Calculated properties

formula, system, theory, remark, result
gaseous GaCl3(OMe2), name: trichloro(dimethyl ether)gallium, B2GP-PLYP-D3(BJ)//ωB97X-D3(BJ), not checked against measurements, vertical ionization energy 10.89 eV; adiabatic ionization energy 10.15 eV; AEA (anion consists of loosely bound fragments) 1.01 eV; anion vertical detachment energy (anion consists of loosely bound fragments) 3.38 eV
gaseous ClO3, name: chlorine trioxide, PBE0-D3(BJ)//ωB97X-D3(BJ), not checked against measurements, vertical ionization energy 12.22 eV; adiabatic ionization energy 11.10 eV; E(neutral) − E(anion) with both at the neutral equilibrium geometry 3.22 eV; anion vertical electron detachment energy (VEDE) 4.34 eV